1. clean Ge(001)-(2×1) surface, reaction SiH2Cl2(g) → SiHCl2* + H* (dissociative adsorption; SiHCl2 goes to the B atom and H to the Ge atom) at the two atoms of one dimer (bare Ge and bare B), 2.56 nm² cell: r²SCAN+rVV10 (remark: the saddle covers only a later part of the step) transition-state interatomic distance of the Si–B bond made in the reaction 2.13 Å, transition-state interatomic distance of the H–Ge bond made in the reaction 2.47 Å, transition-state interatomic distance of the Si–H bond broken in the reaction 1.72 Å, lower bound on the size of the imaginary frequency along the reaction coordinate at the TS 362 cm⁻¹
2. Zn2SnO4 (P4122) with 3.12% F substitution for O (1.5×10²¹ cm⁻³), periodic array of neutral dopants, site beside 3 Zn and 1 Sn, at the undoped r2SCAN lattice, site symmetry 1: r2SCAN meta-GGA (remark: the same calculation in HSE06 missed its lab check; another form is close in energy, and other methods may prefer it) relative shift in the optical (conductivity) effective mass caused by the spin–orbit interaction (undoped host, rigid-band model, matched electron concentration) 0.0 %
3. amorphous Ga-Zn mixed oxide with a molar Ga-to-Zn ratio of 1:2, Zn atom (bonded to 4 O at 1.91 to 2.14 Å), defect-free, quenched sample 5: HSE06 on r²SCAN geometries (remark: such values missed their lab check; a learned potential made the glass) ⁶⁷Zn quadrupolar coupling constant C_Q 25.6 MHz
4. ScF3(100) at its sixfold site, reaction Sc(OCH3)* + F* + Si(CH3)3(OCH3)(g) → Sc(OCH3)2* + SiF(CH3)3(g) at a top Sc atom (originally bonded to 6 F), 1.62 nm² cell: ωB97M-V//r²SCAN+rVV10 (remark: not checked against measurements) reaction energy of the ligand's uptake 0.00 eV
5. the reaction C2H5* → C2H4* + H* on Ir(100): RPBE//rev-vdW-DF2 intrinsic activation energy of the surface step, from the adsorbed reactant 0.40 eV
6. the aqueous cleavage of the Si-Ge bond of SiH2(GeH3)-GeH3 (a cluster model of SiGe) by OH⁻, 4 further explicit waters, etchant at 1 mol/L, associative path: ωB97M-V/SMD//B3LYP-D4 (remark: this method missed its lab check; the change with temperature is unreliable; ωB97M-V's barriers for Ge and SiGe are far above those from measured etch rates) Gibbs free energy of activation ΔG‡ at 80 °C for the greatest climb from the reactants or any previously reached minimum 61.5 kJ mol⁻¹, log10 of the pseudo-first-order Eyring rate constant per bond in s⁻¹ at 80 °C and 1 mol/L etchant 3.8
7. bare α-Al2O3(0001), band of the antisymmetric deformation of CH3 bonded to Si (the lower in wavenumber of 2 such; 5 modes per cell) at the reacting site after the step SiMe3Cl → SiMe3* + Cl*, 1.4 nm² cell: r²SCAN+rVV10 (remark: such values missed their lab check in r2SCAN+rVV10; other bonds also changed, which the equation doesn't show; the product may have lower forms) intensity-weighted ⟨ν̃_harm⟩ 1435 cm⁻¹, harmonic wavenumber after deuteration (H → D) 1036 cm⁻¹
8. amorphous Ga2O3, O atom (of those within 4 Å) whose 1s level changes most at an O vacancy holding one H (charge -1; with two electrons trapped on metals): r²SCAN ΔSCF (remark: not checked against measurements; a learned potential made the glass; without the cell's charged background, about 0.2 eV higher per unit of positive charge; some sites aren't minima in HSE06; some sites include a lasting rearrangement of the glass) O 1s ⟨ΔEb⟩ over 27 sites (zero at the mean O binding energy of the film without defects) -0.34 eV, O 1s BE shift vs. the defect-free film's O mean (lowest of 27 sites) -1.15 eV, O 1s binding energy minus its mean over O atoms in the defect-free film, highest of 27 sites 0.66 eV, mean O 1s binding energy of the 4 sites bound to 2 Ga minus that of all O atoms in the defect-free film -0.78 eV, mean O 1s binding energy of the 22 sites bound to 3 Ga minus that of all O atoms in the defect-free film -0.31 eV
9. Si on Se's site in free-standing monolayer PdSe2 (pentagonal): rev-vdW-DF2 charge state with the lowest formation energy at midgap EF 0.00 e
10. zircon-type HfSiO4, substitutional C on the Hf site (C_Hf): DD-RSH-CAM (remark: a further charge may be stable; the carriers may be the host's own; a charge may not be stable) highest stable defect charge state 4 e
11. m-ZrO2, Mg-N pair (Mg_Zr–N_O), charge +3, at a 3-fold site of O, C1 symmetry: RPBE at r²SCAN's lattice ⟨d(N–O)⟩ over 2 O neighbors of the defect N 1.285 Å
12. monoclinic HfO2(001) hydroxylated to 7.6 bridging OH/nm², reaction O-H* + SiH3(NiPr2) → O-SiH3* + HNiPr2 (first ligand exchange), 1.06 nm² cell: rev-vdW-DF2//r²SCAN+rVV10 (remark: not checked against measurements; other bonds change too) reaction energy from separated reactants to separated products -0.73 eV, pre-desorption reaction energy E_rxn (vs. separated reactants) -1.38 eV, desorption energy of the gas-phase product 0.65 eV
13. amorphous SiBCN (hydrogen content 8 at.%, cell composition Si28B24N54C8H10), reaction Si-C + CH3OH → Si-OCH3 + H-C of one molecule with one Si-C bond, at one 1.82 Å bond picked for a low transition state, with the attacked Si bonded to 3 N and 1 C, and the leaving C to 1 B and 2 Si at angles of 106° and 133° to the bond: r²SCAN+rVV10 (remark: the glass is a bond-switching model; other bonds change too; this glass's gap and easiest reactions may be those of defects; counted from a lower form of the glass) ZPE(pre-reaction complex) − ZPE(free molecule) − ZPE(empty glass) 0.05 eV
14. β-Si3N4(0001) with 6.0 NH2 and 6.0 NH per nm², band of the wag of NH2 bonded to Hf and Si (one mode per cell) at the reacting site after the step N-Hf(NH2)(NMe2)2* + NH3 → N-Hf(NH2)2(NMe2)* + HNMe2 (earlier: Hf(NMe2)4 binds at N-H and loses NMe2 as HNMe2, then NH3 replaces the grafted group's NMe2 with NH2, releasing HNMe2), 1.5 nm² cell: r²SCAN+rVV10 (remark: not checked against measurements; the product may have lower forms) integrated IR absorption intensity per cell, polarised along the surface normal 21 km/mol
15. CuI [F-43m, #216], in tension along [111], other stresses relaxed: GGA-PBEsol true stress at 1% elongation 0.63 GPa, true stress at 2.5% elongation 1.53 GPa, true stress at 5% elongation 3.09 GPa, true stress at 7.5% elongation 4.57 GPa, true stress at 10% elongation 6.00 GPa, true stress at 12.5% elongation 7.29 GPa
16. dried a-SiO2 slab with a free OH coverage of 1.4 nm⁻² and strained Si exposed at the surface, N atom (bonded to H, C and Si, and to Si of the surface) of intact adsorbed SiH2(NHtBu)2, coverage 0.69 per nm²: HSE06 ΔSCF on r²SCAN+rVV10 geometries (remark: its lab check passed, but had no case like this; one small patch, and a learned potential made the glass; the surface is metastable, as it has a lower form) N 1s core ionization energy (relative to the vacuum level of the surface with no adsorbate, calibrated using one experimental peak) 406.06 eV